DFT results

compound; symmetry; functional; result
trigonal CsNaPtF6; #149; HSE06; "calculated least direct gap 5.11 eV; calculated band gap with spin-orbit coupling 4.77 eV; calculated least direct gap with spin-orbit coupling 4.80 eV"
B2 TaRu; Pm-3m; r2SCAN; "magnetisation 0.20 T; spin polarisation at Fermi level 59 %"
monoclinic Y6Bi3Sb2Se; #12; r²SCAN+rVV10; calculated band gap with spin-orbit coupling 0.00 eV
Y2NiGa8; P4/mmm; r2SCAN; "reflectance (450 nm) 66 %; reflectance (550 nm) 64 %; reflectance (633 nm) 64 %; reflectance (650 nm) 64 %"